## Ga5AlN6 in C222
DFT-PBEsol results
aggregate compressional wave velocity V_P: 7.673 km/s
speed of sound (shear waves, polycrystal): 4.353 km/s
Debye characteristic temperature from elastic data: 643.6 K

## trigonal BeCd2Te3 in P3m1, No. 156
DFT-r2SCAN results
mean atomic volume: 30.9 Å³ per atom

## Sr2Cu2Zn in Immm
DFT-HSE06 results
calculated bandgap: 0.00 eV

## Cu2B2STe2Se in C2
TPSSh results
calculated bandgap: 1.51 eV